DFT results

Task: estimate the PBEsol with the coupling to phonons, with spin-orbit coupling result for Th₂PdC₂ (space group I4/mmm).
Answer: Sommerfeld coefficient γ, with spin-orbit coupling 4.13 mJ/(mol K²)